Calculated properties

3R-CuLaO2(11-20) (film thickness 7.7 Å) was studied in HSE06, where its calculated smallest direct gap equals 3.494 eV.
Within HSE06@PBE, a 2D form of GaInSSe in R3m, no. 160 (4-layer stack) is found to have a calculated smallest direct gap of 1.200 eV.
gallium phosphide(110) (film thickness 15.4 Å) was studied in HSE06, where its calculated smallest direct gap equals 2.408 eV. In experiments on bulk GaP (F-43m), the smallest direct gap is 2.76 eV (E0 transition).
Within LDA, cristobalite-type germanium dioxide(001) in P41212, no. 92 (film thickness 12.6 Å) is found to have a calculated smallest direct gap of 2.111 eV. In the lab, bulk GeO2 (rutile, P42/mnm) shows an optical gap of 5.35 eV (direct-allowed transition).